rhombohedral ordered SnS0.2Te0.8 [R-3m], pressure: 4 GPa by DFT-r2SCAN -> lattice constant a 4.328 Å, lattice parameter c 52.55 Å, density 6.638 g/cc, average nearest-neighbor distance 3.033 Å, shortest S nearest-neighbour distance 2.884 Å, largest S–ligand distance in the first coordination shell 2.884 Å
triclinic PdO2F2 [P-1], (100) biaxial strain, ε = +0.8% by DFT (LDA) -> reciprocal of the direction-averaged inverse hole effective mass 3.129 m₀
tetragonal CrMg2AuN [P4/mmm] by PET-OMat-S (machine-learned potential) (remark: not the ground state) -> compression modulus 85 GPa
orthorhombic Mn5Sn6 [Immm], keeping the Mn5Ga6 lattice by DFT-PBEsol -> average nearest-neighbor distance 2.503 Å, mean first-shell distance ⟨R⟩ for the Sn site 2.665 Å
monoclinic Ir3CuAl4 [P2/m] by DFT-PBEsol -> ΔEf -0.7 eV/atom
trigonal BaSrCo4O8 [P-3], under uniaxial strain of +1.5% in the [0001] direction by PBEsol+SOC -> maximum site-projected spin moment 2.078 μ_B, magnitude of the largest atomic orbital magnetic moment 0.093 μ_B
TaWAl10 [P312] by DFT-r2SCAN -> density of states within about 0.4 eV of the Fermi energy 0.331 states/eV per atom, GH 99.73 GPa, Young's modulus (Voigt–Reuss–Hill average) 238.8 GPa, C11 253.2 GPa, C12 68.51 GPa, C13 64.15 GPa
TiBiO3 [Pm-3m] by SevenNet-0 (machine-learned potential) (remark: without LO-TO splitting) -> ω_max(Γ) 513 cm⁻¹